First-principles data

| Compound | Symmetry | Theory | Result |
|---|---|---|---|
| Fe3Pt | Fm-3m | r2SCAN with spin–orbit coupling | Pt orbital moment for magnetization along the a axis 0.125 μB |
| trigonal Cs1 F6 Li1 Ru1 | P312 | DFT (r2SCAN) | E_above_hull 32 meV atom⁻¹; cohesion energy 4.10 eV/atom; theoretical density 3.71 g/cc |
| tetragonal Mg1 Te1 | P4$_2$/mnm | r2SCAN with spin–orbit coupling | VB spin splitting 0.00 meV; linear-in-k valence-band spin-splitting parameter 0.00 eV Å; conduction-electron spin splitting 0.00 meV; linear spin-splitting coefficient of the conduction band 0.00 eV Å |
| Hf3Ru4Ga | Pmmm | DFT (r2SCAN) | N(E$_F$) with SOC 0.30 per eV per atom |
| monoclinic Ag2 B2 S3 Se1 | C2 | DFT (r2SCAN) | shear modulus G 26.4 GPa; E-modulus 72.2 GPa; Poisson ratio 0.37; theoretical density 5.10 g/cc; bulk modulus 87.4 GPa; universal elastic anisotropy index 0.64 |
| TiTa2Mo6 | P-31m | DFT (r2SCAN) | absolute value of the nuclear quadrupole coupling constant of molybdenum 0.504 MHz; highest-frequency Mo NQR line 0.151 MHz |
| monoclinic Ga1 Te1 | C2/m | r2SCAN+rVV10 | gallium 4s occupation number per atom 1.2; centre of gravity of the occupied Ga 4s states with respect to the top of the valence band -6.99 eV; gallium 4p occupation number per atom 1.9; tellurium 5s occupation number per atom 1.7; centre of gravity of the occupied Te 5s states with respect to the top of the valence band -11.43 eV; tellurium 5p occupation number per atom 4.2 |
| triclinic C$_{12}$H$_{18}$N$_2$O$_3$S | P$\bar{1}$ | r2SCAN+rVV10 | elastic stiffness constant C$_{44}$ 8.8 GPa; elastic stiffness constant C$_{55}$ 6.3 GPa; elastic stiffness constant C$_{66}$ 4.0 GPa; elastic stiffness constant C$_{14}$ 0.3 GPa; elastic stiffness constant C$_{15}$ 4.0 GPa; elastic stiffness constant C$_{16}$ 1.4 GPa |
| monoclinic Cl8 Cu1 Ga2 | P2$_1$/c | r2SCAN+U+rVV10 | net magnetic moment μ 0.09 μB/atom |
| orthorhombic Cl4 K2 Ra1 | Cmcm | r2SCAN+rVV10 | principal EFG component V$_{zz}$ at the K site -0.77 ×10²¹ V/m²; (V$_{xx}$ − V$_{yy}$)/V$_{zz}$ at the K site 0.54; absolute value of the nuclear quadrupole coupling constant of potassium 1.13 MHz; highest-frequency K NQR line 0.590 MHz; principal EFG component V$_{zz}$ at the Ra site -19.4 ×10²¹ V/m²; (V$_{xx}$ − V$_{yy}$)/V$_{zz}$ at the Ra site 0.76 |
| triclinic Au1 Cl6 Ga1 Rb2 | P1 | r2SCAN+rVV10 | formation enthalpy -1.58 eV/atom |
| orthorhombic Au5 Pd1 Sr6 | Cmmm | DFT (r2SCAN) | product of resistivity and electron mean free path along the least favourable axis 13.1 ×10⁻¹⁶ Ω m² |
| tetragonal Cu2 Pd9 Ti1 | P4/mmm | DFT (r2SCAN) | elastic stiffness constant C$_{11}$ 225 GPa; elastic stiffness constant C$_{12}$ 158 GPa; elastic stiffness constant C$_{13}$ 161 GPa; elastic stiffness constant C$_{33}$ 222 GPa; elastic stiffness constant C$_{44}$ 85.8 GPa; elastic stiffness constant C$_{66}$ 85.4 GPa |
| monoclinic Ge1 In1 Ni2 | P2$_1$/m | DFT (r2SCAN) | absolute value of the nuclear quadrupole coupling constant of indium 148 MHz; highest-frequency In NQR line 24.2 MHz; principal EFG component V$_{zz}$ at the Ge site -9.80 ×10²¹ V/m²; (V$_{xx}$ − V$_{yy}$)/V$_{zz}$ at the Ge site 0.26; absolute value of the nuclear quadrupole coupling constant of germanium 46.4 MHz; highest-frequency Ge NQR line 7.69 MHz |
| hexagonal Al3 Ge2 Mg3 Zn1 | P$\bar{6}$2m | DFT (r2SCAN) | Zn-3d N(E$_F$) per eV per Zn atom 0.016; Al-3p N(E$_F$) per eV per Al atom 0.20; Ge-4s N(E$_F$) per eV per Ge atom 0.033; Ge-4p N(E$_F$) per eV per Ge atom 0.22 |
| tetragonal Cu5 Y4 Zr1 | P4/mmm | DFT (r2SCAN) | reflectance dip wavelength 410 nm; dip reflectance 32 % |